Simulation summary

Compound	Space group	Method	Energy of mixing from NbCo2Al and TaCo2Al in the Fm-3m structure [meV/atom]
TaNbCo4Al2	P4/mmm	DFT (PBEsol)	-0.272